Simulation summary

- GeH2I2 (C2/m, no. 12): r2SCAN+rVV10 average Bader charge of Ge 0.75 e, average Bader charge of H -0.01 e, average Bader charge of I -0.37 e
- cubic K2SnCl6 (Fm-3m): r2SCAN+rVV10 average Bader charge of K 0.89 e, average Bader charge of Sn 2.14 e, average Bader charge of Cl -0.65 e
- Ba2CaPd4In3 (P-4m2): DFT (r2SCAN) average Bader charge of Ba 1.26 e, average Bader charge of Ca 1.31 e, average Bader charge of Pd -1.02 e, average Bader charge of In 0.09 e
- Pd9BiSb2 (P4/mmm): DFT (r2SCAN) average Bader charge of Pd -0.21 e, average Bader charge of Bi 0.63 e, average Bader charge of Sb 0.61 e
- RbCu2SnF8 (P-1): r2SCAN+U average Bader charge of Rb 0.92 e, average Bader charge of Cu 1.13 e, average Bader charge of Sn 2.83 e, average Bader charge of F -0.75 e
- p-dichlorobenzene (C6H4Cl2) (P2_1/c, no. 14): r2SCAN+rVV10 average Bader charge of C 0.03 e, average Bader charge of H 0.09 e, average Bader charge of Cl -0.26 e
- B3N3H3Br3 (Pnma, no. 62): r2SCAN+rVV10 average Bader charge of B 2.16 e, average Bader charge of N -1.96 e, average Bader charge of H 0.45 e, average Bader charge of Br -0.65 e
- La8SiP3Cl4 (R-3m): r2SCAN+rVV10 average Bader charge of La 1.47 e, average Bader charge of Si -2.00 e, average Bader charge of P -1.94 e, average Bader charge of Cl -0.97 e
- Ti-In compound TiIn2 (Cmmm, no. 65): DFT (r2SCAN) average Bader charge of Ti 0.99 e, average Bader charge of In -0.49 e
- Cr-Au-Sn compound CrAuSn4 (P4/mcc, no. 124): DFT (r2SCAN) average Bader charge of Cr 0.32 e, average Bader charge of Au -0.62 e, average Bader charge of Sn 0.07 e
- yttrium chromium sulfide (Y2CrS4) (Pca2_1, no. 29): DFT (r2SCAN) average Bader charge of Y 2.04 e, average Bader charge of Cr 1.22 e, average Bader charge of S -1.32 e
- scandium germanide (Sc5Ge3) (P6_3/mcm, no. 193): DFT (r2SCAN) average Bader charge of Sc 1.37 e, average Bader charge of Ge -2.21 e
- iron hafnium tin oxide (Fe2HfSnO6) (P1, no. 1): r2SCAN+U average Bader charge of Fe 1.45 e, average Bader charge of Hf 2.72 e, average Bader charge of Sn 2.58 e, average Bader charge of O -1.37 e
- radium protactinium phosphide (Ra2PaP3) (C2/m, no. 12): r2SCAN+rVV10 average Bader charge of Ra 1.36 e, average Bader charge of Pa 2.01 e, average Bader charge of P -1.58 e
- K2UTe2Se (C2/m): r2SCAN+rVV10 average Bader charge of K 0.79 e, average Bader charge of U 1.85 e, average Bader charge of Te -1.12 e, average Bader charge of Se -1.19 e
- Sc-Zn-Al compound Sc2Zn5Al (Amm2, no. 38): DFT (r2SCAN) average Bader charge of Sc 1.45 e, average Bader charge of Zn -0.63 e, average Bader charge of Al 0.23 e
- RbLi2IBr2 (P2_1/m, no. 11): r2SCAN+rVV10 average Bader charge of Rb 0.87 e, average Bader charge of Li 0.88 e, average Bader charge of I -0.88 e, average Bader charge of Br -0.88 e
- Ca5Zn2Bi (I4/mcm): DFT (r2SCAN) average Bader charge of Ca 1.25 e, average Bader charge of Zn -1.91 e, average Bader charge of Bi -2.43 e
- Ni-Rh-Zn compound Ni6RhZn (P4/mmm, no. 123): DFT (r2SCAN) average Bader charge of Ni 0.00 e, average Bader charge of Rh -0.29 e, average Bader charge of Zn 0.29 e
- orthorhombic dicalcium germanide: DFT (r2SCAN) average Bader charge of Ca 1.31 e, average Bader charge of Ge -2.62 e
- Sc-Zn compound ScZn3 (Cmcm, no. 63): DFT (r2SCAN) average Bader charge of Sc 1.48 e, average Bader charge of Zn -0.49 e
- yttrium chromium germanide (YCr6Ge6) (Amm2, no. 38): DFT (r2SCAN) average Bader charge of Y 1.64 e, average Bader charge of Cr 0.50 e, average Bader charge of Ge -0.78 e
- ytterbium palladium germanide (Yb3Pd4Ge4) (Immm, no. 71): DFT (r2SCAN) average Bader charge of Yb 1.47 e, average Bader charge of Pd -0.64 e, average Bader charge of Ge -0.46 e
- hafnium silicide (Hf8Si) (I4/mmm, no. 139): DFT (r2SCAN) average Bader charge of Hf 0.22 e, average Bader charge of Si -1.71 e
- La5Si2Te (I4/mcm): DFT (r2SCAN) average Bader charge of La 1.00 e, average Bader charge of Si -1.71 e, average Bader charge of Te -1.57 e
- Y-Mg-Hf compound Y5Mg4Hf (P4/mmm, no. 123): DFT (r2SCAN) average Bader charge of Y 0.99 e, average Bader charge of Mg -0.86 e, average Bader charge of Hf -1.50 e
- Mg-Cu-Ga compound Mg2Cu4Ga3 (Cmce, no. 64): DFT (r2SCAN) average Bader charge of Mg 1.58 e, average Bader charge of Cu -0.64 e, average Bader charge of Ga -0.20 e
- Ca2Ir4GeSi3 (P-4m2, no. 115): DFT (r2SCAN) average Bader charge of Ca 1.43 e, average Bader charge of Ir -1.64 e, average Bader charge of Ge 0.44 e, average Bader charge of Si 1.08 e
- Ti-Ta-Nb compound Ti5TaNb6 (Cmmm, no. 65): DFT (r2SCAN) average Bader charge of Ti 0.78 e, average Bader charge of Ta -0.52 e, average Bader charge of Nb -0.56 e
- cesium potassium iridium oxide (CsK2IrO4) (I4/mmm, no. 139): DFT (r2SCAN) average Bader charge of Cs 0.83 e, average Bader charge of K 0.87 e, average Bader charge of Ir 1.64 e, average Bader charge of O -1.05 e
- zirconium nickel arsenide (Zr3Ni4As4) (I-42m, no. 121): DFT (r2SCAN) average Bader charge of Zr 1.64 e, average Bader charge of Ni -0.40 e, average Bader charge of As -0.83 e
- In-Sn-Bi compound In2Sn3Bi2 (Pnnm, no. 58): r2SCAN+rVV10 average Bader charge of In 0.18 e, average Bader charge of Sn -0.07 e, average Bader charge of Bi -0.07 e